{"compound": "thermal ALD of ruthenium films on Ru(0001) from the amidinate precursor Ru(Me-amd)2(CO)₂ with NH₃ as the second reactant", "system": "doses: 10 Pa for 2 s then 100 Pa for 10 s, with 5 s purges, Me-amd: N,N'-dimethylacetamidinate", "method": "a mean-field microkinetic model on optB88-vdW//rev-vdW-DF2 (worse than guessing on published processes)", "remark": "this model missed its lab check; the model has no sink for the precursor's carbon, so any that stays limits growth; self-limited growth, with solid C favoured", "net areal density of Ru atoms added per cycle at 300 °C [atoms/nm²]": 2.3}